- InFeNAs (R3m, rhombohedral): TASK N(E) within ~0.2 eV of E_F 0.474 states/eV per atom, maximum local spin moment 3.526 μ_B
- Co4AlIn2Ge (Pmmm, orthorhombic), (001)-plane biaxial strain: +3%: optB88-vdW N(E) within ~0.2 eV of E_F 0.547 states/eV per atom, spin polarization near the Fermi level 27.43 %, maximum local spin moment 0.616 μ_B